{"formula": "CaCd2Te3", "sg": "No. 9", "case": "(010) facet", "xc": "the study of adsorption in HSE06+D4 (starting from r2SCAN+rVV10's structures)", "HSE06-D4 Ead of S [eV]": 0.00}